Computed values

r²SCAN predicts that a neutral Y vacancy in Y2OS2 (P21/c) (site 4e at 0.36 0.55 0.25, Y-rich) has a defect formation energy (no ionic relaxation) of 11.08 eV and a change in total magnetic moment of 1 μB.
r²SCAN with HSE06 band edges predicts that an Al substitutional on Mg (Al_Mg) in CdMg2S3 (Fdd2) (Wyckoff 8a (0, 0, 0), at the chemical potential limit that most favors the defect) has a formation energy (EF = Eg/2) of -0.62 eV.
r²SCAN predicts that electron self-trapping in Mo2O9SbY (C2/c) has an energy gain upon self-trapping of 0.73 eV, an energy level below the conduction band minimum of 1.78 eV, a lattice distortion energy of 1.05 eV and an activation energy for hopping of 0.36 eV.
r²SCAN+rVV10 with HSE06 band edges gives a W substitutional on Mo (W_Mo) in molybdenite (MoS2) (P6_3/mmc) (in the growth limit that most favours this defect) (remark: further charges may be stable) a formation energy (EF = Eg/2) of 0.02 eV.